Formula	Theory	Remark	Result
GaSe, doped with 10^17.5 cm⁻³ Zn, grown at 900 °C with anion share 0.55	VASP (PBEsol with hybrid band edges)	-	base-10 logarithm of the equilibrium solubility in cm⁻³ 18.77; thermodynamic supersaturation -0.535 eV
crystal of CuAlO$_{2}$ grown at anion share 1, copper share 0.5 and a temperature of 1100 °C, with magnesium doping of 10^16 per cm³	VASP (PBEsol)	a lower limit	base-10 logarithm of the equilibrium solubility in cm⁻³ 21.50
CuGaSe2, doped with 10^19 cm⁻³ Li, grown at 950 °C with anion share 1 and copper share 1	HSE (33% exact exchange) defect energies with mass action	a lower limit	base-10 logarithm of the equilibrium solubility in cm⁻³ 21.50
GaAs with 10^18.3 magnesium dopant atoms per cubic centimetre, synthesized at 800 °C with the anion share set to 0.9	HSE (33% exact exchange) defect and phase energies in mass action	-	base-10 logarithm of the equilibrium solubility in cm⁻³ 18.84; thermodynamic supersaturation -0.232 eV